Calculated properties

According to r2SCAN+U+rVV10, TlSrTiBr6 (space group Cc) has an average Bader volume of Tl of 30.7 Å3, an average Bader volume of Sr of 21.1 Å3, an average Bader volume of Ti of 10.4 Å3 and an average Bader volume of Br of 35.3 Å3.
According to r2SCAN, Ta3Fe8In (space group P3m1) has an average Bader volume of Ta of 15.3 Å3, an average Bader volume of Fe of 12.6 Å3 and an average Bader volume of In of 16.6 Å3.